First-principles data

Calculations on an In atom (bonded to 5 O; 3.79 Å from the defect) at an O vacancy holding two H (charge 0; as one H on metal and a hydroxyl; the missing O was bonded to 3 In; nearest metals In at 2.0 Å, In at 2.1 Å, In at 2.3 Å, Zn at 3.0 Å and Zn at 3.2 Å) in amorphous InGaZnO4 with r²SCAN (remark: not checked against measurements; a learned potential made the glass; it may ionize in a larger cell; includes a lasting rearrangement of the glass; with the core hole its sign may differ) yield an initial-state contribution to the In 1s binding energy shift from the average over In atoms in the defect-free film of 0.18 eV and an In 1s binding energy shift in the initial-state approximation, relative to the same atom without the defect of 0.11 eV.